Computed values

With r2SCAN meta-GGA, we obtain for the neutral Se vacancy in a sheet of GeSSe (36-site supercell) a computed widest gap near the Fermi level of 0.314 eV and a computed gap between filled and empty levels of 0.000 eV.

With DFT (PBEsol), we obtain for MoSi₃C₄ (P3m1, no. 156) an elastic constant C33 of 512.3 GPa, an elastic constant C44 of 108.3 GPa, a Poisson's ratio (Hill average) of 0.238, a longitudinal speed of sound in a polycrystal of 9.770 km/s, a transverse speed of sound in a polycrystal of 5.730 km/s and an elastic Debye temperature of 852.5 K.

With r2SCAN meta-GGA, we obtain for the (110) facet of Nb₂TaCN₂ (I4mm, no. 107) (4.4 Å thick film) a work function of 3.2 eV.

Calculations on Ba₂TiSnO₆ (P4/mmm, no. 123) with r2SCAN meta-GGA yield a volume of 13 Å³ per atom.